With PBEsol on HSE06 geometries, we obtain for the O-Ge pair (O_{i}–Ge_{Si}) in alpha-quartz silica (charge +1, spin 1/2, about C1 symmetry, nucleus: O with 1 O at 1.31 Å and 1 Si at 1.76 Å, part of the defect, 1.31 Å from the atom with the most spin) an isotropic ¹⁷O hyperfine coupling a of -21.2 MHz, an axial ¹⁷O hyperfine coupling b (A∥ = a + 2b) of -73.7 MHz, a quadrupole coupling eQVzz/h of ¹⁷O of -13.0 MHz and a net spin on the atom (in its Voronoi cell) of 0.419 electrons. Calculations on a Hf vacancy (V_{Hf}) in monoclinic hafnium oxide (P21/c) (charge -1, spin 1/2, about C1 symmetry, nucleus: O with 1 O at 1.32 Å and 2 Hf at 2.17 to 2.36 Å, 1.32 Å from the atom with the most spin) with DFT-HSE06 (remark: the state is in doubt) yield an isotropic ¹⁷O hyperfine coupling a of -32.3 MHz, an axial ¹⁷O hyperfine coupling b (A∥ = a + 2b) of -55.4 MHz, a quadrupole coupling eQVzz/h of ¹⁷O of -14.0 MHz, a field-gradient asymmetry η of 0.53, a net spin on the atom (in its Voronoi cell) of 0.307 electrons and a net s spin on the atom (in its PAW sphere) of 0.006 electrons.